DFT results

AgMgCl3 [P2_1/m, #11]
functional: GGA-PBEsol
shortest distance between two atoms: 2.429 Å

orthorhombic lithium indium disulfide (100) surface, 10.3 Å thick
functional: GGA-PBEsol
surface energy: 0.5 J/m2

Ir3S8 [R-3, #148], Se_{S} (4-fold site), 1 out of 24
functional: rVV10
density of states within about 0.4 eV of the Fermi level: 0.274 states/eV per atom

CuMnSeTe [Cm], neutral Se-on-Te antisite, 32-atom cell
functional: HISS
net spin moment of the cell: 0.556 μB
largest spin moment on one atom: 4.442 μB

CuAl2-type NiTa2 [I4/mcm, #140], Ge_{Ni}, 1 out of 8
functional: HSE
density of states within about 0.4 eV of the Fermi level: 0.622 states/eV per atom

Al3Ti6C2N [P6_322, #182]
functional: GGA-PBEsol
volume: 13 Å³/atom

Ni10Mg2As3P [C2, #5]
functional: HSE
volume: 13 Å³/atom

AlGa2InSe6 [C2/c, #15]
functional: DFT-LDA
calculated band gap: 0.4 eV